Calculated properties

compound; symmetry; system; method; remark; net magnetic moment μ [μB/atom]
SmSeF; P4/nmm; lattice parameters set to SmSF values; vdW-DF2; -; 1.69
CoNi3Se4; P-43m; -1.5% biaxial strain in the (110) plane; DFT-LDA; -; 0.13
Ba2NiP2; I4/mmm; -; DFT (PBEsol); -; 0.17
gamma-manganese sulfide; -; -; WC; "not the ground state; doubtful: differences from other cells or methods may come from unequal k-meshes, smearings or other settings"; 2.41
RbMnSb; P4/nmm; -; rev-vdW-DF2; -; 0.00
RuTiTaO6; P4_2nm; -; SCAN; doubtful: the run may have ended in a false, metastable or unconverged electronic or spin state; 0.02
W2RuCo3; R-3m; lattice parameters set to Nb2RuCo3 values; TM; -; 0.72
χ-WCo3; -; -; DFT-LDA; doubtful: the smearing may have much effect on the result; 0.00
Cr2OTeBr2; Pmmn; at p = 1 GPa; DFT (PBEsol); -; 1.04
β-copper pyroarsenate; -; +1.6% [001] uniaxial strain, lateral dimensions fixed; DFT (PBEsol); -; 0.16
chromium diarsenide; Pnn2; at p = 5 GPa; hybrid DFT (HSE06); -; 0.00
MnS6F2; C2/m; ferromagnetic (110) planes stacked antiferromagnetically; PBEsol+U+SOC; -; 0.00
Y3CoAg2; P4/mmm; -; DFT (PBEsol); -; 0.10
FeAu9Cu2; P4/mmm; -; DFT (r2SCAN); -; 0.27
V3Te4; C2/m; -; DFT (PBEsol); -; 0.29
LuMn2Sn2; I4/mmm; -; MS-PBEl; not the ground state; 0.98